First-principles data

Crystal	Space group	System	Functional	Remark	Result
orthorhombic Ba₂SrTi₃O₉	Cmmm	(001) plane strained biaxially by +1%, remaining dimensions unchanged	MACE-MPA-0 (machine-learned potential)	-	E(ε) − E(0) 3.143 meV per atom; average in-plane normal stress (+ tensile, − compressive) 3.819 GPa
trigonal Ni₃AgIn₆	P3m1	-3.6% (112̄0) biaxial strain	GGA-PBEsol	doubtful	E(ε) − E(0) 29.98 meV per atom
monoclinic InGaPAs	Cm	-2.25% (001) biaxial strain	GGA-PBE	-	E(ε) − E(0) 9.174 meV per atom; average in-plane normal stress (+ tensile, − compressive) -2.626 GPa
monoclinic Sc₂AlN₃	C2/m	-3% uniaxial deformation along [100]	GGA-PBEsol	-	E(ε) − E(0) 12.94 meV per atom; axial stress under uniaxial loading (tensile positive) -13.25 GPa
rhombohedral YSc₂In₂N₅	R3m	+0.75% uniaxial deformation along [112̄0]	PET-OMAD-S (machine-learned potential)	-	E(ε) − E(0) 0.589 meV per atom; axial stress under uniaxial loading (tensile positive) 2.064 GPa
rhombohedral KSbN₂O₈	R3̄	+1.5% (0001) biaxial strain	PET-OMat-S (machine-learned potential)	-	E(ε) − E(0) 2.068 meV per atom; average in-plane normal stress (+ tensile, − compressive) 1.727 GPa
I-gold(I) bromide	-	(110) plane strained biaxially by +2%, remaining dimensions unchanged	LDA	doubtful: it relaxed to a cell whose proportions differ from the given one's by over 8%	E(ε) − E(0) 4.687 meV per atom; average in-plane normal stress (+ tensile, − compressive) 1.389 GPa
half-Heusler TiPtSn	F-43m	-3% biaxial strain in the (001) plane	GGA-PBEsol	-	E(ε) − E(0) 23.40 meV per atom; average in-plane normal stress (+ tensile, − compressive) -6.400 GPa
tetragonal BST50	P4/mmm	-0.75% (100) biaxial strain	rigid-ion Morse (force field)	-	E(ε) − E(0) 1.023 meV per atom; average in-plane normal stress (+ tensile, − compressive) -1.774 GPa
orthorhombic FeTeS	Pmn2₁	+2.25% shear deformation between [001] and [100]	GGA-PBE	-	E(ε) − E(0) 1.830 meV per atom; shear stress 1.469 GPa
tetragonal HfZr₄O₁₀	I4/mmm	(001) plane strained biaxially by -2.25%, remaining dimensions unchanged	SevenNet-l3i5+D3(BJ) (machine-learned potential)	-	E(ε) − E(0) 19.59 meV per atom; average in-plane normal stress (+ tensile, − compressive) -12.53 GPa
rhombohedral Ba₂STe	R3̄m	+0.75% (0001) biaxial strain	PET-OMAD-S+D3(BJ) (machine-learned potential)	-	E(ε) − E(0) 0.656 meV per atom; average in-plane normal stress (+ tensile, − compressive) 0.397 GPa
defect chalcopyrite CdIn2Se4	I-4	+1.2% biaxial strain in the (100) plane	PET-OMAD-S (machine-learned potential)	-	E(ε) − E(0) 0.937 meV per atom; average in-plane normal stress (+ tensile, − compressive) 0.438 GPa
W2SSe3	-	sheet, +0.5% biaxial strain in its plane	PET-OMat-S (machine-learned potential)	-	E(ε) − E(0) 0.612 meV per atom; average in-plane stress (tensile positive) 0.605 N/m
rhombohedral GaAlO₃	R32	+4.5% shear deformation between [112̄0] and [11̄00]	PET-OMat-S (machine-learned potential)	-	E(ε) − E(0) 7.265 meV per atom; shear stress 5.457 GPa
CuAlPBr	-	ultrathin sheet, in-plane εxx = εyy = -1%	GGA-PBE	-	E(ε) − E(0) 1.530 meV per atom; average in-plane stress (tensile positive) -0.665 N/m
orthorhombic PHF₂	P2₁2₁2₁	-2% (001) biaxial strain	PET-MAD-S 1.6+D3(BJ) (machine-learned potential)	-	E(ε) − E(0) 0.881 meV per atom; average in-plane normal stress (+ tensile, − compressive) -0.565 GPa
monoclinic In₄PO₄I	C2/m	+3% uniaxial deformation along [100]	r²SCAN	-	E(ε) − E(0) 3.161 meV per atom; axial stress under uniaxial loading (tensile positive) 1.869 GPa
WO3	Pm-3m	+1.6% uniaxial strain along [001], other dimensions held	GGA-PBEsol	-	E(ε) − E(0) 6.502 meV per atom; axial stress under uniaxial loading (tensile positive) 9.630 GPa
orthorhombic GeSi₂O₆	C222	+2% uniaxial deformation along [001]	GGA-PBEsol	-	E(ε) − E(0) 1.422 meV per atom; axial stress under uniaxial loading (tensile positive) 1.622 GPa
Si2GeSn	R3m	+0.8% uniaxial strain along [1-100]	rSCAN	-	E(ε) − E(0) 0.605 meV per atom; axial stress under uniaxial loading (tensile positive) 0.971 GPa
Ge2STe	Pm	+2% biaxial strain in the (001) plane	GGA-PBEsol	-	E(ε) − E(0) 5.798 meV per atom; average in-plane normal stress (+ tensile, − compressive) 1.932 GPa
Hf₃TaS₆Se₂	-	ultrathin sheet, in-plane εxx = εyy = +3%	MACE-MPA-0 (machine-learned potential)	-	E(ε) − E(0) 17.75 meV per atom; average in-plane stress (tensile positive) 2.295 N/m
GaAl2N3	P3m1	+1% biaxial strain in the (11-20) plane	GGA-PBEsol	-	E(ε) − E(0) 2.821 meV per atom; average in-plane normal stress (+ tensile, − compressive) 4.279 GPa
Ti4Co7Ge6	Im-3m	-1% uniaxial strain along [111]	GGA-PBEsol	-	E(ε) − E(0) 1.212 meV per atom; axial stress under uniaxial loading (tensile positive) -3.068 GPa
Al2AsSb	P-4m2	-2% biaxial strain in the (001) plane	GGA-PBE	-	E(ε) − E(0) 6.402 meV per atom; average in-plane normal stress (+ tensile, − compressive) -1.939 GPa
rhombohedral PbCdSeTe	R3m	+1.6% uniaxial deformation along [0001]	revTPSS	-	E(ε) − E(0) 0.918 meV per atom; axial stress under uniaxial loading (tensile positive) 0.669 GPa
orthorhombic TiMo₃S₄Se₄	Pmm2	+2% (010) biaxial strain	LDA	-	E(ε) − E(0) 10.41 meV per atom; average in-plane normal stress (+ tensile, − compressive) 4.520 GPa
hcp silver	-	-1.2% (0001) biaxial strain	PET-OMAD-S (machine-learned potential)	-	E(ε) − E(0) 3.714 meV per atom; average in-plane normal stress (+ tensile, − compressive) -3.039 GPa
tetragonal Ga₅P₂As₃	I4̄m2	(001) plane strained biaxially by -2.4%, remaining dimensions unchanged	MACE-MPA-0 (machine-learned potential)	-	E(ε) − E(0) 14.12 meV per atom; average in-plane normal stress (+ tensile, − compressive) -4.369 GPa
trigonal GaAlNP	P3m1	+1% (0001) biaxial strain	LDA	-	E(ε) − E(0) 2.278 meV per atom; average in-plane normal stress (+ tensile, − compressive) 2.447 GPa
orthorhombic TaW₃Si₃Ge	Pmm2	-2.4% (100) biaxial strain	PET-OMAD-S (machine-learned potential)	-	E(ε) − E(0) 15.05 meV per atom; average in-plane normal stress (+ tensile, − compressive) -6.883 GPa